{"compound": "KNaNb2O6", "space_group": "Pmm2", "method": "AM05", "remark": "doubtful: it includes the strain energy of another functional's geometry", "heat of formation [eV per atom]": -2.48}
{"compound": "ZnAl2GeN4", "space_group": "I-42m", "method": "DFT (LDA)", "heat of formation [eV per atom]": -1.09}
{"compound": "monoclinic BiSSn", "space_group": "#12", "method": "hybrid DFT (HSE06)", "remark": "doubtful: it includes the strain energy of another functional's geometry", "heat of formation [eV per atom]": -0.13}
{"compound": "monoclinic CuHgInTe3", "space_group": "#8", "method": "DFT (r2SCAN)", "heat of formation [eV per atom]": -0.31}
{"compound": "trigonal S3Se7Sn2Zr3", "space_group": "#156", "method": "DFT (LDA)", "remark": "doubtful: it includes the strain energy of another functional's geometry", "heat of formation [eV per atom]": -1.09}
{"compound": "trigonal As6GaIn5", "space_group": "#156", "method": "r2SCAN+D4", "remark": "doubtful: it includes the strain energy of another functional's geometry", "heat of formation [eV per atom]": -0.36}
{"compound": "CuZrF6", "space_group": "P-31c", "method": "DFT (PBEsol)", "heat of formation [eV per atom]": -2.85}
{"compound": "tetragonal Ge2NiPd", "space_group": "#99", "method": "hybrid DFT (HSE06)", "remark": "doubtful: it includes the strain energy of another functional's geometry", "heat of formation [eV per atom]": -0.34}